Calculated properties

Within HSE, LiNbO3-type zinc metastannate (R3c) is found to have an E_form of -1.58 eV/atom.

A neutral Al-on-Ga antisite in Ti2Mn2Rh2GaAl (P-4m2) (32-atom cell) was studied in r²SCAN (remark: doubtful), where its mean outward NN displacement Δr around the defect equals -0.008 Å and its maximum host-atom displacement equals 0.049 Å.

The P_i^{×} defect in P2PdRb2 (Cmcm) (30-atom cell) was studied in WC, where its net magnetic moment of the simulation cell (spin only) equals 1 μ_B and its highest spin moment of any atom equals 0.160 μ_B.

The Ta_Hf defect in AlB2-type hafnium diboride (1 in 8) was studied in r²SCAN, where its lattice parameter a equals 3.130 Å, its c-axis lattice parameter equals 3.453 Å, its average bond length at the dopant site (12 nearest neighbors) equals 2.487 Å and its volume change per atom equals -1.180 %.